Calculated properties

Calculations on Au$_6$ZnIn (Fmmm) with r2SCAN yield a DOS at the Fermi level (SOC included) of 0.34 per eV per atom.
Calculations on Zr$_6$NiAu$_2$ (P-62m) with r2SCAN yield a DOS at the Fermi level (SOC included) of 1.28 per eV per atom.
Calculations on Fr2CrAs2 (Ibam) with r²SCAN+rVV10 yield a DOS at the Fermi level (SOC included) of 0.67 per eV per atom.
With r2SCAN, we obtain for MgZrSb (I4/mmm) a DOS at the Fermi level (SOC included) of 0.47 per eV per atom.
With r2SCAN, we obtain for V$_2$PtC (P6$_3$/mmc) a DOS at the Fermi level (SOC included) of 0.58 per eV per atom and an E$_{coh}$ with spin-orbit coupling of 6.14 eV/atom.
Calculations on Sc$_2$Mg$_2$Ag$_2$CdTl (P-4m2) with r2SCAN yield a DOS at the Fermi level (SOC included) of 0.32 per eV per atom.
With r2SCAN, we obtain for Ta$_{13}$W$_3$ (Amm2) a DOS at the Fermi level (SOC included) of 1.09 per eV per atom and an E$_{coh}$ with spin-orbit coupling of 7.56 eV/atom.
Calculations on SrIrCuZn (R3m) with r2SCAN yield a DOS at the Fermi level (SOC included) of 0.43 per eV per atom.
Calculations on Ba$_4$Ir (I4$_1$/amd) with r2SCAN yield a DOS at the Fermi level (SOC included) of 0.85 per eV per atom.
Calculations on PaOsSn (P-62m) with r2SCAN yield a DOS at the Fermi level (SOC included) of 0.45 per eV per atom.
With r²SCAN+rVV10, we obtain for CrHfSe$_4$ (P2/m) a DOS at the Fermi level (SOC included) of 0.41 per eV per atom.
Calculations on Ni$_9$Sn$_2$Sb (P4/mmm) with r2SCAN yield a DOS at the Fermi level (SOC included) of 0.32 per eV per atom.